{"compound": "ZnRe2O8", "space_group": "P-3m1", "method": "DFT (r2SCAN)", "highest vibration at Γ, without the longitudinal shift [cm⁻¹]": 1047, "strongest Raman line between 700 and 1400 cm⁻¹ [cm⁻¹]": 1047, "scattering efficiency of the strongest Raman line between 700 and 1400 cm⁻¹ [10⁻⁹ per cm and steradian]": 304.9, "scattering efficiency of all the Raman lines between 700 and 1400 cm⁻¹, longitudinal ones aside [10⁻⁹ per cm and steradian]": 440.9, "share of the strongest Raman line between 700 and 1400 cm⁻¹ in the spectrum's area [%]": 46}
{"compound": "Ca2C", "space_group": "C2/m", "method": "anisotropic Eliashberg theory in PBEsol", "superconducting temperature by anisotropic Eliashberg theory [K]": 0.0}
{"compound": "LiCl3·2H2O", "space_group": "P2/m", "method": "r2SCAN+rVV10", "remark": "without LO-TO splitting", "highest zone-center phonon [cm⁻¹]": 3698}
{"compound": "AgTiI5", "space_group": "I-4", "method": "an independent-particle absorption spectrum (r2SCAN+rVV10, shifted to HSE06's gap)", "remark": "by direct transitions alone, 0.32 eV above the indirect gap", "photon energy at which absorption reaches 1 per μm [eV]": 1.96}
{"compound": "Ba2CdSe3", "space_group": "Pnma", "method": "hybrid DFT (HSE06)", "computed least direct gap [eV]": 2.58}
{"compound": "NaNbSTe", "space_group": "P-3m1", "method": "DFT (r2SCAN)", "computed band gap [eV]": 0.40}
{"compound": "Tc3Ti", "space_group": "I4/mmm", "method": "DFT (r2SCAN)", "magnetic moment [μB per atom]": 0.00}
{"compound": "CsHSb2Ti2", "space_group": "P4/mmm", "method": "r2SCAN+rVV10", "largest atomic moment [μB]": 0.44, "magnetisation [T]": 0.00, "size of the spin polarisation at Fermi level [%]": 0.0, "lead of parallel spins over the best other order [meV per magnetic atom]": -34}
{"compound": "PbSb2Th3", "space_group": "P-3m1", "method": "linear response in PBEsol", "electron-phonon coupling λ": 0.27}
{"compound": "chervetite (lead pyrovanadate)", "method": "r2SCAN+rVV10", "formation energy [eV per atom]": -2.22, "experiment": "formation enthalpy -2133 kJ/mol (298 K)"}
{"compound": "ordered GeTe0.5Se0.5", "space_group": "P6_3mc", "system": "temperature: 600, bands: hse06, carriers: holes, doping: 19", "method": "strained cells' stresses (r2SCAN+rVV10)", "longitudinal modulus, as AMSET was given it [GPa]": 60}
{"compound": "B6O12RbTa", "space_group": "P2_13", "method": "r2SCAN+rVV10", "density [g/cm³]": 3.34, "energy above competing phases [meV/atom]": 78, "cohesive energy [eV/atom]": 6.71}